Computed values

Within HSE06@PBE, GeSi5N8 (R-3m) (+2.4% biaxial strain in the (0001) plane, other dimensions held) is found to have a theoretical band gap of 3.2 eV.

Within PET-OMat-S (machine-learned potential), PbCdSeTe (R3m) is found to have a volume of 29 Å³ per atom.

As measured, ZrSrO3 (Pnma) has a formation enthalpy of -1778.2 kJ/mol, or -3.686 eV/atom (298 K). Within PBE, ZrSrO3 (P4mm) is found to have an energy of formation of -3.3 eV per atom.

Within PBE, luzonite Ga3AlAs4 (P-43m) (at 6 GPa) is found to have a volume of 22 Å³ per atom.